Computed values

HSE06-D3(BJ)//r2SCAN+rVV10 predicts that the reaction O-H* + Mo(NtBu)2(NMe2)2 → O-Mo(NtBu)(NHtBu)(NMe2)2* (Mo(NtBu)2(NMe2)2 = bis(tert-butylimido)bis(dimethylamido)molybdenum) on amorphous HfO2 with 6.7 OH/nm² (2.39 nm² cell) (remark: not checked against measurements; one patch of a glass that a learned potential made) has a reaction energy from the separated reactants to the adsorbed products of -1.94 eV.

rev-vdW-DF2//r2SCAN+rVV10 gives the reaction Hf(NMe2)4 → Hf(NMe2)3* + NMe2* (Hf(NMe2)4 = tetrakis(dimethylamido)hafnium) at a full inhibitor layer of p-toluidine (bound by toluidine → C7H8N* + ½ H2; 1.9 per nm²) on bare Ru(0001) surface (1.57 nm² cell) (remark: not checked against measurements; the inhibitors move aside, over an unknown barrier) a reaction energy from the separated reactants to the adsorbed products of 0.28 eV.

rev-vdW-DF2//r2SCAN+rVV10 predicts that the reaction Mo(CO)6 → Mo(CO)5* + CO* at a full inhibitor layer of trimethoxy(phenyl)silane (bound by SiPh(OMe)3 → SiC8H11O2* + CH3O*; 1.1 per nm²), less one molecule per cell, on clean TiN(100) surface (1.78 nm² cell) (remark: not checked against measurements; its electronic state is in doubt) has a reaction energy from the separated reactants to the adsorbed products of -2.19 eV.

ωB97M-V//r2SCAN+rVV10 predicts that the reaction MoH(C5H5)2* + H2 → MoH2(C5H5)2* + H* (with that H on an atom that held the fragment, and then MoC10H12 leaves to the gas) on amorphous SiO2 with 4.1 OH per nm², carrying the product of O-H* + MoCp2H2 → O-MoH(C5H5)2* + H2 (1.45 nm² cell) (remark: not checked against measurements; one patch of a glass that a learned potential made; the precursor's own reaction is doubtful; the slab has a lower form) has a reaction energy from the separated reactants to the adsorbed products of -0.30 eV, an overall reaction energy, separated reactants to separated products of 0.92 eV and an energy required to desorb the gaseous product of 1.21 eV.